{"formula": "bare RuAl(110)", "case": "surface Al atom (bonded to 6 Ru and 4 Al, and to Br of the adsorbate; 0.1 Å below the adsorbate-free surface's top heavy atom) beside reacted HBr (split into Br (on Al and Ru) and H (on Ru)), coverage 1.00 per nm²", "xc": "r²SCAN+rVV10", "remark": "other products may be lower", "min. Al-Ru bond distance [Å]": 2.52, "Al-Ru bond length (max) [Å]": 2.62, "min. Al-Al bond distance [Å]": 2.91, "maximum bond distance r_max(Al–Al) [Å]": 2.97, "substrate–adsorbate bond distance d(Al–Br) [Å]": 2.72}